{"compound": "ZnNd4Te3", "space_group": "Pm-3m", "method": "r2SCAN+rVV10", "ratio of the second-largest to the largest principal plasma energy": 1, "solar-weighted absorptance of a planar surface [%]": 54}
{"compound": "InRb2Ge4As7", "space_group": "Cm", "method": "r2SCAN meta-GGA", "theoretical electronic band gap [eV]": 0.48}
{"compound": "ordered Sr0.5Ca0.5Zn", "space_group": "Pmc21", "method": "r2SCAN+rVV10", "ρ [g/cm3]": 3.76, "decomposition energy (negative if stable) [meV/atom]": 29, "cohesive energy [eV per atom]": 2.08, "N(EF) [per eV per atom]": 0.71}
{"compound": "VCu3Te2S2", "space_group": "Cmm2", "method": "r2SCAN+rVV10", "ρ [g/cm3]": 5.32, "decomposition energy (negative if stable) [meV/atom]": 18, "cohesive energy [eV per atom]": 4.05}
{"compound": "WSeS", "space_group": "P-3m1", "method": "r2SCAN+rVV10", "a-axis lattice thermal conductivity at 300 K (r2SCAN, phonon BTE) [W/m-K]": 81.39, "lattice thermal conductivity along the b axis at 300 K (BTE, r2SCAN) [W/m-K]": 81.39, "phonon thermal conductivity along the c axis at 300 K from r2SCAN Boltzmann transport calculations [W/m-K]": 1.63, "mean free path above which phonons carry half of the heat at 300 K (Boltzmann transport, r²SCAN) [nm]": 203.8, "r2SCAN-BTE orientationally averaged lattice thermal conductivity at 300 K in the isotopically pure limit [W/m-K]": 58.69, "r2SCAN BTE 4ph share of heat-carrying phonon scattering at T = 300 K [%]": 2.5}
{"compound": "Ti3O2", "space_group": "R-3c", "method": "r2SCAN meta-GGA", "magnetic moment [μ_B/atom]": 0.00}
{"compound": "gadolinium ditelluride", "space_group": "Immm", "method": "r2SCAN meta-GGA", "ρ [g/cm3]": 7.22, "decomposition energy (negative if stable) [meV/atom]": 24, "cohesive energy [eV per atom]": 4.22, "N(EF) [per eV per atom]": 0.32}
{"compound": "BGGSe", "space_group": "P1", "method": "r2SCANh", "static k value": 14.0}